First-principles data

compound & symmetry & system & functional & computed band gap [eV] & lab value \\
\hline
tetragonal Zn2GeS4 & I-42m & - & DFT-r2SCAN & 3.0 & - \\
monoclinic TiSnWO7 & P2_1/c & - & DFT-HSE06 & 2.9 & - \\
triclinic AuAl7W12O48 & P1 & - & DFT-HSE06 & 3.0 & - \\
monoclinic NaInSiO3 & Cc & - & DFT-r2SCAN & 1.4 & - \\
triclinic BiAs3O6 & P-1 & - & DFT-HSE06 & 3.7 & - \\
triclinic Sr6Nb2O11 & P1 & - & DFT-HSE06 & 5.1 & - \\
CuHgTeBr & Pmma & - & HSE06+D3 & 2.0 & - \\
rhombohedral KNaLi4Sb2 & R-3m & - & DFT-HSE06 & 1.6 & - \\
orthorhombic CaRuAl & Imma & - & DFT-r2SCAN & 0.0 & - \\
Li3In5O9 & Cm & - & DFT-HSE06 & 3.0 & - \\
orthorhombic Rb3ScAs2 & Ibam & start: r²SCAN & GW (G0W0 from r2SCAN) & 1.6 & - \\
trigonal bismuth telluride (Bi2Te3) & P-3c1 & - & DFT-HSE06 & 1.1 & Bi2Te3 (R-3m): band gap 0.15 eV (300 K) \\